First-principles data

Within r2SCAN molecular dynamics, one impact of a neutral 15 eV Ar atom on amorphous SiO2 with 4.1 Si-CH3 per nm² (incident along the normal, aimed at a point 0.1 Å from the highest Si atom, on a line that passes 1.28 Å from H 1.7 Å above the top and 1.40 Å from C 0.8 Å above the top, slab at 0 K) (remark: the total energy wasn't well conserved; the error in the total energy is over a tenth of the energy lost; one trajectory, not a mean; a learned potential made the glass) is found to have a kinetic energy of the atoms that stay (at the run's end, after 557 fs) of 2.55 eV, a gain in potential energy (at the run's end, after 557 fs) of 3.13 eV and an energy carried off by the damping that stands for the surrounding solid (at the run's end, after 557 fs) of 8.07 eV.